First-principles data

At the DFT-r2SCAN level, V2Ta3Si4 (P2_1/c, No. 14) shows a density of 9.677 g/cm³, a mean distance to the nearest neighbour of 2.471 Å, a lattice constant a of 6.514 Å, a lattice constant b of 6.555 Å, a lattice constant c of 6.482 Å and a β of the conventional cell of 110.2 °.